Simulation summary

GGA-PBEsol gives the (110) surface of Sc2NiIn [P4/mmm] (6.7 Å film) a work function φ of 3.84 eV.
r²SCAN predicts that a (100)-oriented Y₅SiSe₅ surface [C2/m] (film thickness 12.1 Å) has a work function φ of 3.33 eV.
GGA-PBEsol gives a substitutional Bi impurity at the Se site in USiSe [I4/mmm] (Bi doping level: 10%) a near-Fermi-level density of states (DOS, window half-width ≈ 0.4 eV) of 1.738 states/eV per atom, a spin polarisation near the Fermi level of 56.12 %, a net spin magnetic moment per cell of 14.62 μ_B and a highest spin moment of any atom of 1.440 μ_B.
v2-sregTM predicts that a (112̄0)-oriented CoAuIn surface [P3m1] (film thickness 8.9 Å) has a net magnetic moment μ of 0.53 μB/atom.
HSE06 gives Ag2VAsO6 [P-1] a calculated max. energy gap near E_F of 3.161 eV and a calculated gap between the highest occupied and lowest unoccupied levels of 3.161 eV.
MACE-MPA-0+D3(BJ) (machine-learned potential) predicts that a neutral As vacancy (site 5 of 6) in In6GaNAs6 [P1] (42-atom cell, from the pure elements) (remark: doubtful: the cells may differ in a second way, such as a distortion that only some of them made, so their differences needn't come from the stated change) has an E_f of 1.24 eV.
HSE06 predicts that a (110)-oriented BaScAuS₃ surface [Cmcm] (film thickness 11.3 Å) has a calculated E_g of 2.44 eV.
BEEF-vdW predicts that a (100)-oriented YZnNiGe₂ surface [I4̄m2] (film thickness 4.0 Å) has a work function φ of 4.23 eV.
PET-MAD-S 1.6 (machine-learned potential) gives Au₅Zn₄Al [P4/mmm] (remark: doubtful: it relaxed to a cell whose proportions differ from the given one's by over 8%) a bulk modulus of 109 GPa.
vdW-DF-C09 predicts that neutral antisite Sc on the In sublattice in ScIn₂N₃ [Immm] (cell size N_atoms = 30) has a calculated max. energy gap near E_F of 1.066 eV and a calculated gap between the highest occupied and lowest unoccupied levels of 1.066 eV.
r2SCAN+D3(BJ) gives a substitutional B impurity at the Si site (site 2 of 3) in ZnSi₃O₇ [Cc] (substitution level 1/12) a net spin magnetic moment per cell of 1 μ_B and a highest spin moment of any atom of 0.125 μ_B.
HSE06 predicts that a (112̄0)-oriented GaBN₂ surface [P3m1] (film thickness 7.2 Å) has a mean nearest-neighbour distance of 1.599 Å, a height difference between the highest and lowest nuclei in the film of 6.040 Å and a shortest interatomic distance d_min of 1.431 Å.